First-principles data

Within r2SCAN on HSE06 geometries, B on the N site (B<sub>N</sub>) in cubic BN (charge +3, spin 1/2, about C1 symmetry, nucleus: B with 4 N at 1.53 to 1.61 Å, 2.32 Å from the atom with the most spin) (remark: this charge is never the stable one) is found to have a quadrupole coupling eQVzz/h of ¹¹B of 1.18 MHz and a net spin on the atom (in its Voronoi cell) of 0.011 electrons.